{"compound": "TeO₃", "space_group": "Im3̄", "method": "DD-RSH-CAM with spin-orbit coupling", "theoretical excess of the least direct gap over the band gap by DD-RSH-CAM [eV]": 0.07}
{"compound": "Te₂SeO₇", "space_group": "Pmn2₁", "method": "DD-RSH-CAM with spin-orbit coupling", "theoretical excess of the least direct gap over the band gap by DD-RSH-CAM [eV]": 0.15}
{"compound": "LuScO3", "space_group": "P63cm", "method": "DD-RSH-CAM with spin-orbit coupling", "theoretical excess of the least direct gap over the band gap by DD-RSH-CAM [eV]": 0.00}